Simulation summary

We ran r²SCAN on Al<sub>2</sub>PdCuTi<sub>2</sub> (#12) and found that its mean distance from the Ti site to its 16 nearest neighbours is 2.989 Å.